Computed values

ordered Hf0.5Zr0.5STe, 2D sheet; PBEsol; work function Φ: 5.1 eV
Ge3S4SeTe, 2D sheet; LDA (remark: doubtful); work function Φ: 5.5 eV
ordered CdSe0.5Te0.5, 2D sheet; r²SCAN; work function Φ: 4.8 eV
GeSeTe, 2D sheet, +0.5% biaxial strain in its plane; SOGGA (remark: doubtful); work function Φ: 5.0 eV
PtReSe2Te2, 2D sheet; optB86b-vdW (remark: doubtful); work function Φ: 4.4 eV
S3SeSnW, 2D sheet, on the lattice of WReSeS3; r²SCAN (remark: doubtful); work function Φ: 5.5 eV
TaS2 (tantalum disulfide), 2D sheet, -1.2% uniaxial strain in its plane, at right angles to a shortest lattice vector; WC; work function Φ: 6.0 eV
ordered InSbS0.5Te2.5, 2D sheet, on the lattice of Bi2Sb2STe5; rev-vdW-DF2 (remark: doubtful); work function Φ: 5.2 eV